First-principles data

Ba2 O6 Sn1 Zr1 (space group P4/mmm)
functional: rigid-ion Morse (force field)
remark: without LO-TO splitting
highest zone-center phonon frequency: 839 cm-1

ordered Mg0.75Zn0.25O (space group Imma)
functional: DFT (PBE)
formation energy: -2.37 eV/atom

Ti5SiN8 (space group I-4), +1% uniaxial strain along [100]
functional: DFT (PBE)
mean electron effective mass: 1.30 m_e

NbP (space group I41md), -1% biaxial strain in the (001) plane
functional: DFT (PBEsol)
strain normal to the (001) plane: 1.068 %

rock salt TiC, ε_biax = +1.5% in the (001) plane, all other strains zero
functional: GFN1-xTB (tight binding)
lowest optical phonon at the zone centre (negative if imaginary): 333.6 cm⁻¹

ordered GaP0.5As0.25Sb0.25 (space group I-4), under biaxial strain of +1.6% in the (110) plane
functional: DFT (PBEsol)
hole mass (harmonic mean over directions): 0.105 m_e
energy relative to the unstrained cell: 5.131 meV/atom
mean in-plane stress, positive in tension: 2.354 GPa

Hf1 N3 Nb1 Ti1 (space group P3m1)
functional: DFT (PBE)
formation energy: -1.50 eV/atom

ordered Sn0.125Ge0.875 (space group Cm), under 2 GPa
functional: rSCAN
density of states within about 0.2 eV of the Fermi level: 0.013 states/eV per atom

CuAu-ordered GaP0.5As0.5, under biaxial strain of +0.5% in the (001) plane
functional: GW (G₀W₀@PBE)
calculated smallest direct gap: 1.241 eV
experiment: GaP0.5As0.5 (alloy, F-43m): smallest direct gap 2.04 eV (polycrystal, 1e+17 carriers per cm³, 300 K, electroreflectance)

Ca3In (space group Fm-3m), -0.75% biaxial strain in the (111) plane
functional: CHGNet 0.3.0 (machine-learned potential)
volume: 32.1 Å³/atom

ZrSiC2 (space group P3m1), +1.6% biaxial strain in the (0001) plane
functional: r2SCAN meta-GGA
remark: without LO-TO splitting
highest zone-center phonon frequency: 832 cm-1

orthorhombic tridymite (SiO2) (space group C222_1)
functional: DFT (PBEsol)
mean electron effective mass: 0.54 m_e
experiment: SiO2 (amorphous): electron mass 0.5 m_e (film, tunnelling effective mass, thermally grown thin oxide, Fowler-Nordheim tunnelling)